Simulation summary

formula, symmetry, system, theory, remark, result
Al₂In, "I4/mmm, no. 139", -, PBEsol, -, bulk elastic modulus 61 GPa
Al₃Cu₂Ni₂, "I4mm, no. 107", -, r2SCAN, -, density of states within about 0.2 eV of the Fermi energy 0.328 states/eV per atom
CoRh₅, "P3̄m1, no. 164", "+1% biaxial strain in the (0001) plane, other dimensions held", rVV10, "doubtful: the k-mesh, or the interpolation on it, may be too coarse", E_MAE (easy axis > 0) 0.052 meV/atom; magnetocrystalline anisotropy energy per unit volume (positive values favor an easy axis) 0.589 MJ/m³
C₈H₈BrNSe₂, "P2₁, no. 4", at 2 GPa, LDA, doubtful, hole effective mass (harmonic mean over directions) 2.306 m0